Relaxed structures from a DFT study of randomly placed S atoms on Si sites in NiSi (Pnma); 6.2 per 100 lattice sites, or 12% of the Si sites

They can include metastable forms, forms that only their symmetry keeps from distorting, and reference structures, such as a clean host or a free molecule. Many lattices were held, and may come from another functional. Learned potentials proposed many of the starting structures, and made any amorphous part.

A periodic cell (96 Ni, 12 S and 84 Si atoms), relaxed in PBEsol with the lattice free:
192
Lattice="0.0004 6.7102 -11.1259 -10.194 -6.7246 -5.5711 -10.1864 6.7165 5.5668" pbc="T T T"
Ni -10.225 -0.821 -14.996
Si -11.859 0.822 -14.338
Si -13.641 2.511 -13.485
S -8.643 2.534 -13.482
Ni -10.148 0.865 -12.859
Ni -10.137 4.194 -12.85
Ni -15.266 4.174 -12.848
Ni -5.028 4.162 -12.842
Ni -12.716 0.859 -12.162
Ni -7.601 0.867 -12.212
Ni -12.704 4.176 -12.185
Ni -7.582 4.162 -12.187
Si -11.094 -0.834 -11.628
Si -11.112 2.516 -11.565
Si -6 2.504 -11.552
Si -16.224 5.897 -11.61
Si -11.096 5.855 -11.593
Si -6.011 5.855 -11.639
Si -9.241 -2.522 -10.67
S -14.278 4.221 -10.66
Si -14.366 0.766 -10.621
Si -9.277 0.847 -10.647
Si -9.264 4.175 -10.647
Si -4.143 4.157 -10.622
Ni -12.771 -0.86 -10.095
Ni -7.699 -0.827 -10.082
Ni -12.824 2.508 -10.071
Ni -7.694 2.51 -10.077
Ni -17.873 5.767 -10.052
Ni -12.798 5.848 -10.071
Ni -7.677 5.848 -10.103
Ni -2.584 5.878 -10.061
Ni -10.235 -4.165 -9.423
Ni -10.232 -0.845 -9.417
Ni -15.351 2.472 -9.438
Ni -10.25 2.519 -9.379
Ni -5.135 2.503 -9.368
Ni -10.23 5.83 -9.394
Ni -5.129 5.846 -9.421
Ni -15.326 5.865 -9.394
Si -16.885 7.51 -8.883
Si -11.779 7.493 -8.852
Si -6.709 7.512 -8.861
Si -11.831 -2.519 -8.834
Si -11.832 0.832 -8.834
Si -6.746 0.841 -8.809
Si -11.831 4.173 -8.794
Si -6.733 4.186 -8.817
Si -1.65 4.19 -8.798
S -16.871 4.163 -8.737
Si -13.636 -0.854 -7.876
Si -8.582 -0.845 -7.859
Si -13.686 2.49 -7.867
Si -8.555 2.514 -7.876
Si -8.541 5.854 -7.89
Si -3.478 5.891 -7.856
S -13.689 9.219 -7.917
Si -8.571 9.229 -7.902
Si -3.485 2.546 -7.838
Si -18.788 5.897 -7.843
Si -13.63 5.877 -7.839
Ni -10.154 -2.511 -7.293
Ni -15.237 0.808 -7.315
Ni -10.147 0.848 -7.309
Ni -5.039 0.835 -7.32
Ni -15.242 4.225 -7.27
Ni -10.147 4.194 -7.299
Ni -5.04 4.195 -7.31
Ni -10.125 7.538 -7.31
Ni -15.242 7.556 -7.3
Ni -5.052 7.564 -7.295
Ni -10.145 10.88 -7.301
Ni -7.578 7.524 -6.664
Ni -12.678 -2.522 -6.609
Ni -7.601 -2.53 -6.612
Ni -12.691 0.836 -6.624
Ni -7.6 0.837 -6.611
Ni -17.786 4.178 -6.65
Ni -12.703 4.162 -6.608
Ni -7.603 4.187 -6.609
Ni -2.477 4.205 -6.611
Ni -12.687 7.579 -6.62
Ni -12.675 10.884 -6.622
Ni -7.597 10.923 -6.629
Si -6.01 -0.842 -6.059
Si -6.021 2.516 -6.064
Si -11.134 5.879 -6.068
Si -5.999 5.854 -6.056
S -11.132 -4.191 -5.982
Si -11.101 -0.815 -6.035
Si -16.173 2.5 -6.038
Si -11.105 2.508 -6.041
Si -16.215 5.915 -6.024
Si -11.076 9.199 -6.031
S -6.175 9.195 -6.035
S -11.154 12.561 -5.992
Si -14.39 -2.516 -5.089
Si -9.268 -2.46 -5.102
Si -14.368 0.832 -5.114
Si -9.264 0.844 -5.077
Si -4.189 0.865 -5.137
Si -14.363 4.208 -5.067
Si -9.313 4.192 -5.118
Si -4.154 4.174 -5.112
Si -9.236 7.524 -5.102
Si -14.385 7.56 -5.098
Si -9.285 10.887 -5.093
Si -9.102 -5.913 -5.046
Ni -12.762 -4.196 -4.517
Ni -7.689 -4.131 -4.48
Ni -12.796 -0.836 -4.526
Ni -7.678 -0.83 -4.527
Ni -17.863 2.502 -4.518
Ni -12.793 2.491 -4.526
Ni -7.698 2.542 -4.503
Ni -2.592 2.515 -4.522
Ni -7.69 5.833 -4.517
Ni -12.8 5.894 -4.517
Ni -12.768 9.193 -4.484
Ni -7.73 9.2 -4.464
Ni -10.217 -4.222 -3.891
Ni -5.118 -0.795 -3.851
Ni -5.146 2.502 -3.85
Ni -10.239 9.248 -3.853
Ni -15.354 -0.84 -3.83
Ni -10.241 -0.849 -3.816
Ni -15.332 2.525 -3.835
Ni -10.25 2.514 -3.836
Ni -5.148 5.83 -3.823
Ni -15.342 5.893 -3.83
Ni -10.246 5.862 -3.843
Si -6.68 -2.439 -3.262
Si -11.833 0.827 -3.254
Si -6.749 0.841 -3.252
Si -16.926 4.215 -3.261
Si -11.838 4.181 -3.288
Si -11.847 -2.497 -3.232
S -16.844 0.842 -3.231
S -1.495 0.867 -3.209
S -6.686 4.184 -3.22
S -11.748 7.532 -3.217
Si -6.742 7.523 -3.239
Si -13.661 -0.858 -2.328
Si -3.497 -0.852 -2.291
Si -8.538 -0.829 -2.296
Si -13.631 2.516 -2.307
Si -8.634 2.481 -2.276
Si -18.764 2.575 -2.329
Si -3.483 2.554 -2.31
Si -13.7 5.839 -2.296
Si -8.56 5.883 -2.314
Si -8.617 9.182 -2.268
Ni -5.034 0.859 -1.757
Ni -10.12 10.917 -1.754
Ni -10.162 0.805 -1.733
Ni -20.233 0.861 -1.672
Ni -15.247 0.857 -1.723
Ni -15.25 4.175 -1.731
Ni -10.138 4.213 -1.733
Ni -5.075 4.193 -1.717
Ni -10.146 7.512 -1.704
Ni -17.786 0.864 -1.126
Ni -2.501 0.851 -1.098
Ni -12.672 4.177 -1.073
Ni -7.614 4.173 -1.081
Ni -12.686 7.568 -1.076
Ni -12.705 0.805 -1.049
Ni -7.587 0.857 -1.039
Ni -7.588 7.543 -1.048
Si -11.112 2.494 -0.495
Si -6.012 5.876 -0.457
Si -11.077 9.261 -0.475
Si -16.195 2.532 -0.423
Si -5.988 2.503 -0.44
S -11.186 5.835 -0.414
Si -4.18 0.827 0.449
Si -14.398 0.836 0.465
Si -9.288 0.813 0.469
Si -14.364 4.217 0.454
Si -9.201 4.165 0.495
Si -9.257 7.599 0.464
Ni -7.701 2.473 1.042
Ni -12.775 2.491 1.057
Ni -12.816 5.867 1.066
Ni -7.705 5.918 1.059
Ni -10.26 2.515 1.714
Ni -5.136 2.494 1.723
Ni -10.221 5.838 1.672
Ni -15.332 2.54 1.75
Si -11.816 4.194 2.292
Si -6.727 4.176 2.266
Si -8.595 5.848 3.245

A periodic cell (96 Ni, 12 S and 84 Si atoms), relaxed in PBEsol with the lattice free:
192
Lattice="0.0034 -0.0019 -11.1314 -10.1869 -10.0932 0.0014 -10.1846 10.0909 0.0048" pbc="T T T"
Si -9.296 -2.528 -10.653
Si -4.159 -2.53 -10.67
Si -19.465 0.834 -10.654
Si -14.361 0.847 -10.662
S -9.166 0.817 -10.715
Si -9.312 4.23 -10.689
Si -14.322 -5.877 -10.61
Si -9.249 -5.879 -10.624
Si -14.37 -2.531 -10.628
Si -4.15 0.794 -10.634
Si -14.363 4.222 -10.625
Si -9.252 7.551 -10.635
Ni -7.683 -7.578 -10.104
Ni -12.775 -4.197 -10.06
Ni -7.702 -4.188 -10.057
Ni -7.684 -0.857 -10.079
Ni -2.586 -0.869 -10.072
Ni -17.878 -0.841 -10.089
Ni -12.767 -0.844 -10.112
Ni -12.789 2.531 -10.062
Ni -2.611 2.513 -10.114
Ni -12.765 5.888 -10.079
Ni -7.674 5.871 -10.055
Ni -7.706 2.564 -9.98
Ni -10.273 2.511 -9.461
Ni -10.228 -7.569 -9.404
Ni -15.333 -4.215 -9.372
Ni -10.24 -4.212 -9.374
Ni -5.153 -4.188 -9.375
Ni -15.326 -0.833 -9.405
Ni -10.218 -0.81 -9.424
Ni -5.151 -0.842 -9.428
Ni -15.331 2.524 -9.415
Ni -5.156 2.483 -9.423
Ni -10.205 5.884 -9.367
Ni -10.242 9.239 -9.41
Si -16.902 0.838 -8.857
Si -11.826 -5.906 -8.84
Si -6.731 -5.897 -8.841
Si -16.899 -2.505 -8.829
Si -11.787 -2.495 -8.841
S -6.658 -2.525 -8.78
Si -11.854 0.839 -8.815
Si -6.724 0.793 -8.794
Si -1.63 0.836 -8.849
Si -11.794 4.198 -8.821
S -6.624 4.263 -8.779
Si -11.808 7.558 -8.809
Si -8.51 -7.581 -7.903
Si -13.615 -4.189 -7.869
Si -18.77 -0.838 -7.89
Si -13.615 -0.82 -7.934
Si -3.472 -0.836 -7.862
S -8.709 2.489 -7.881
Si -3.469 2.512 -7.911
Si -13.609 5.869 -7.89
Si -8.614 -4.276 -7.838
Si -8.593 -0.82 -7.814
Si -13.703 2.522 -7.843
Si -8.559 5.939 -7.818
Ni -10.122 -9.236 -7.304
Ni -10.152 -5.955 -7.279
Ni -10.118 -2.541 -7.306
Ni -5.023 -2.519 -7.287
Ni -15.238 0.798 -7.296
Ni -10.14 0.878 -7.291
Ni -5.046 0.867 -7.304
Ni -15.234 4.238 -7.288
Ni -10.122 4.242 -7.259
Ni -5.035 4.216 -7.281
Ni -10.139 7.58 -7.284
Ni -15.229 -2.503 -7.25
Ni -12.69 -5.895 -6.628
Ni -7.587 -5.919 -6.609
Ni -17.752 -2.499 -6.599
Ni -12.664 -2.47 -6.65
Ni -7.59 -2.524 -6.641
Ni -17.762 0.822 -6.634
Ni -12.686 0.846 -6.616
Ni -2.495 0.839 -6.635
Ni -7.582 0.866 -6.596
Ni -12.681 4.194 -6.612
Ni -7.609 4.176 -6.631
Ni -12.694 7.556 -6.612
Si -11.105 -4.221 -6.056
Si -11.065 -0.817 -6.053
Si -16.167 2.514 -6.051
S -11.15 -7.59 -5.994
S -6.087 -4.22 -5.974
S -16.289 -0.807 -6.021
Si -5.996 -0.805 -6.043
Si -0.909 -0.836 -6.05
Si -11.101 2.543 -6.014
Si -5.977 2.522 -5.993
Si -11.096 5.895 -6.021
Si -6.045 5.854 -6.047
Si -14.392 -5.905 -5.101
Si -9.257 -5.887 -5.079
S -14.211 -2.545 -5.107
Si -9.284 -2.516 -5.127
Si -4.159 -2.48 -5.098
Si -19.41 0.814 -5.076
Si -9.255 0.83 -5.064
Si -4.179 0.83 -5.095
Si -14.33 0.884 -5.062
Si -14.347 4.146 -5.091
Si -9.291 7.575 -5.076
Si -9.25 4.222 -5.046
Ni -7.692 -7.581 -4.528
Ni -12.776 -4.236 -4.485
Ni -7.66 -4.222 -4.456
Ni -17.85 -0.862 -4.488
Ni -7.682 -0.873 -4.539
Ni -12.777 -0.815 -4.519
Ni -2.589 -0.825 -4.513
Ni -12.761 2.525 -4.496
Ni -7.685 2.535 -4.523
Ni -2.583 2.52 -4.515
Ni -12.796 5.882 -4.514
Ni -7.675 5.928 -4.496
Ni -15.351 -4.181 -3.861
Ni -10.251 -4.202 -3.854
Ni -5.141 -4.214 -3.861
Ni -15.304 -0.851 -3.853
Ni -10.218 -7.594 -3.844
Ni -10.23 -0.848 -3.832
Ni -5.122 -0.847 -3.833
Ni -15.319 2.515 -3.811
Ni -10.228 2.506 -3.829
Ni -5.128 2.506 -3.817
Ni -10.24 5.893 -3.808
Ni -10.226 9.293 -3.828
Si -11.797 -5.918 -3.251
Si -11.8 -2.491 -3.265
Si -6.715 0.824 -3.297
Si -11.779 4.183 -3.288
Si -6.691 4.221 -3.273
Si -11.773 7.605 -3.296
Si -6.712 -5.96 -3.244
Si -16.933 -2.518 -3.187
Si -6.703 -2.475 -3.245
Si -16.908 0.837 -3.235
Si -11.815 0.835 -3.239
Si -1.653 0.834 -3.215
S -8.615 -4.211 -2.353
Si -8.528 2.536 -2.359
S -13.702 5.891 -2.381
Si -8.556 -7.582 -2.295
S -13.773 -4.243 -2.314
Si -8.529 -0.864 -2.339
Si -18.738 -0.849 -2.288
Si -13.641 -0.845 -2.283
Si -3.47 -0.823 -2.273
Si -13.627 2.525 -2.28
Si -3.424 2.521 -2.312
Si -8.546 5.879 -2.286
Ni -10.139 -9.262 -1.725
Ni -10.129 -5.876 -1.724
Ni -5.018 -2.558 -1.744
Ni -15.219 -2.525 -1.711
Ni -10.133 -2.533 -1.738
Ni -15.222 0.843 -1.733
Ni -10.136 0.856 -1.711
Ni -5.044 0.865 -1.715
Ni -5.031 4.146 -1.681
Ni -15.226 4.219 -1.717
Ni -10.138 4.197 -1.747
Ni -10.14 7.557 -1.731
Ni -7.596 -5.862 -1.051
Ni -12.7 -2.594 -1.062
Ni -7.598 -2.566 -1.055
Ni -7.584 0.8 -1.127
Ni -7.585 4.203 -1.054
Ni -12.7 4.271 -1.064
Ni -12.672 7.53 -1.068
Ni -12.683 -5.855 -1.045
Ni -17.773 -2.528 -1.021
Ni -17.776 0.828 -1.041
Ni -12.669 0.832 -1.036
Ni -2.494 0.848 -1.027
Si -11.098 -7.548 -0.485
Si -11.144 -0.891 -0.536
Si -6.009 -0.886 -0.532
Si -0.934 -0.866 -0.492
Si -16.181 -0.839 -0.472
Si -16.205 2.541 -0.502
Si -11.186 2.572 -0.525
Si -6.01 5.882 -0.467
Si -11.081 -4.209 -0.425
Si -6.002 -4.207 -0.43
S -6.136 2.518 -0.417
Si -11.065 5.89 -0.444

A periodic cell (96 Ni, 12 S and 84 Si atoms), relaxed in PBEsol with the lattice free:
192
Lattice="5.0872 -0.0019 -11.1132 10.1813 6.7322 5.5608 5.0859 -13.4546 -0.0027" pbc="T T T"
Si 5.976 -2.549 -10.634
Ni 7.582 -4.208 -10.059
Ni 7.606 -7.548 -10.043
Ni 7.586 -0.865 -10.048
Ni 10.124 -10.934 -9.353
Ni 10.128 -7.534 -9.371
Ni 10.14 -4.222 -9.39
Ni 5.01 -0.838 -9.388
Si 8.586 -2.554 -8.853
Si 8.562 -9.25 -8.806
Si 13.627 -9.255 -8.826
Si 8.536 -5.874 -8.79
Si 8.574 0.86 -8.829
Si 11.817 -7.564 -7.856
S 6.644 -0.831 -7.909
Si 11.826 -10.927 -7.832
Si 6.732 -7.569 -7.838
Si 6.741 -4.216 -7.828
Si 11.767 -4.242 -7.844
Si 11.796 -0.838 -7.828
Ni 15.311 -9.309 -7.278
Ni 10.237 -9.248 -7.283
Ni 10.216 -5.895 -7.283
Ni 15.326 -5.834 -7.274
Ni 5.155 -2.541 -7.254
Ni 10.229 -2.527 -7.311
Ni 5.127 0.831 -7.295
Ni 10.235 0.847 -7.291
Ni 7.675 -9.277 -6.607
Ni 12.784 -9.24 -6.603
Ni 7.69 -5.901 -6.586
Ni 12.773 -5.887 -6.594
Ni 7.689 -2.478 -6.627
Ni 12.764 -2.53 -6.62
Ni 7.682 0.803 -6.611
Ni 12.778 0.859 -6.617
Ni 12.755 4.157 -6.615
Si 9.271 -10.938 -6.051
Si 14.382 -7.57 -6.065
Si 9.248 -4.191 -6.054
Si 9.263 -7.586 -6.037
S 14.314 -4.189 -5.983
Si 4.173 -0.846 -6.007
Si 9.3 -0.84 -6.035
Si 14.363 -0.795 -5.99
Si 9.212 2.488 -6.026
Si 14.387 2.501 -5.952
Si 14.323 5.846 -6.022
Si 11.12 -9.274 -5.07
Si 5.987 -9.231 -5.084
Si 5.998 -5.874 -5.088
Si 11.07 -5.893 -5.085
Si 16.251 -5.904 -5.059
Si 6.032 -2.501 -5.052
Si 11.088 -2.511 -5.097
Si 5.967 0.825 -5.097
Si 11.108 0.833 -5.077
Si 11.08 4.188 -5.056
Si 16.226 -2.457 -5.027
Si 16.186 0.84 -5.049
Ni 7.595 -10.919 -4.526
Ni 7.582 -7.579 -4.52
Ni 12.68 -7.554 -4.53
Ni 17.775 -7.594 -4.508
Ni 7.576 -4.217 -4.537
Ni 12.695 -4.198 -4.526
Ni 17.744 -4.181 -4.502
Ni 2.461 -0.841 -4.508
Ni 7.598 -0.809 -4.507
Ni 12.666 -0.84 -4.498
Ni 7.568 2.472 -4.485
Ni 12.667 2.519 -4.497
Ni 10.136 -4.194 -3.853
Ni 15.228 -4.189 -3.86
Ni 10.134 -10.947 -3.826
Ni 10.125 -7.589 -3.845
Ni 15.225 -7.55 -3.85
Ni 5.05 -7.527 -3.822
Ni 5.03 -4.187 -3.829
Ni 10.125 -0.852 -3.831
Ni 5.025 -0.846 -3.807
Ni 15.221 -0.827 -3.787
Ni 10.105 2.503 -3.829
Ni 15.226 2.514 -3.773
Si 8.545 -9.245 -3.256
Si 13.637 -9.245 -3.309
Si 8.56 -5.892 -3.298
Si 13.636 -5.887 -3.273
Si 8.531 -2.537 -3.291
Si 3.442 0.839 -3.268
Si 18.679 -5.864 -3.237
Si 3.443 -2.519 -3.229
Si 13.63 -2.502 -3.237
S 8.603 0.825 -3.211
Si 13.626 0.839 -3.232
Si 13.655 4.191 -3.234
Si 11.833 -4.185 -2.35
Si 6.744 -10.891 -2.342
Si 6.728 -7.569 -2.297
Si 11.791 -7.55 -2.335
Si 16.901 -7.574 -2.336
Si 6.725 -4.209 -2.339
Si 16.851 -4.216 -2.288
Si 6.681 -0.908 -2.295
Si 1.619 -0.84 -2.31
Si 11.792 -0.843 -2.286
Si 6.68 2.533 -2.267
Si 11.812 2.533 -2.321
Ni 10.232 -9.23 -1.751
Ni 5.131 -9.251 -1.727
Ni 5.144 -5.871 -1.733
Ni 10.238 -5.869 -1.746
Ni 15.304 -5.918 -1.724
Ni 5.124 -2.556 -1.734
Ni 10.223 -2.548 -1.75
Ni 15.318 -2.497 -1.733
Ni 5.143 0.816 -1.74
Ni 15.315 0.842 -1.722
Ni 10.215 0.855 -1.72
Ni 10.202 4.182 -1.723
Ni 12.785 -9.268 -1.094
Ni 7.701 -5.893 -1.086
Ni 12.774 -5.843 -1.09
Ni 12.777 -2.508 -1.053
Ni 7.668 0.788 -1.088
Ni 2.586 0.857 -1.074
Ni 12.767 4.214 -1.052
Ni 7.68 -9.253 -1.04
Ni 17.84 -5.904 -1.049
Ni 2.58 -2.517 -1.034
Ni 7.688 -2.53 -1.048
Ni 12.746 0.858 -1.035
Si 9.281 -10.932 -0.5
Si 4.175 -7.565 -0.481
Si 9.263 -7.564 -0.502
S 14.125 -7.55 -0.506
Si 4.167 -4.216 -0.47
Si 14.356 -4.18 -0.499
Si 4.169 -0.854 -0.479
Si 9.287 -0.854 -0.469
Si 14.354 -0.82 -0.471
Si 9.207 2.485 -0.469
Si 14.369 2.519 -0.472
S 9.186 -4.195 -0.447
S 6.052 -12.566 0.438
Si 11.079 -9.23 0.423
Si 11.131 -2.501 0.449
S 11.174 4.158 0.441
Si 5.997 -9.225 0.5
Si 11.134 -5.95 0.452
Si 6.039 -5.88 0.469
Si 16.2 -5.83 0.485
Si 5.961 -2.513 0.455
Si 6.038 0.822 0.452
Si 11.063 0.837 0.504
Ni 7.582 -10.929 1.045
Ni 7.594 -7.573 1.036
Ni 12.675 -0.817 1.047
Ni 7.569 -4.175 1.073
Ni 12.665 -4.169 1.058
Ni 7.579 -0.87 1.057
Ni 12.659 2.542 1.056
Ni 7.592 2.558 1.091
Ni 12.6 -7.593 1.154
Ni 15.23 -7.607 1.636
Ni 10.137 -4.276 1.646
Ni 10.134 -7.568 1.726
Ni 15.2 -4.154 1.725
Ni 10.135 -0.876 1.728
Ni 5.042 -0.83 1.738
Ni 5.067 2.518 1.69
Ni 10.109 2.527 1.741
Si 8.513 -5.912 2.309
S 13.89 -5.925 2.316
Si 13.666 -2.46 2.282
Si 8.599 0.816 2.253
Si 13.634 0.867 2.308
S 8.617 -2.479 2.373
S 8.639 4.241 2.371
S 11.728 -4.161 3.175
S 6.61 2.46 3.24
Si 11.817 -0.797 3.263
Si 11.818 2.511 3.289
Si 11.693 -7.557 3.374
Ni 10.219 0.87 3.838
Ni 15.313 -5.827 3.948
Ni 10.277 -2.442 3.894
Ni 10.229 4.188 3.852
Ni 12.8 -5.865 4.485
Ni 12.768 -2.494 4.503
Ni 12.776 0.845 4.531
Si 14.338 -4.114 5.14
